formula & space group & case & functional & N(E) within ~0.4 eV of E$_F$ [states/eV per atom] \\
\hline
IrWO$_5$ & Amm2 & neutral iridium vacancy, 28-atom simulation cell & DFT-PBEsol & 0.272 \\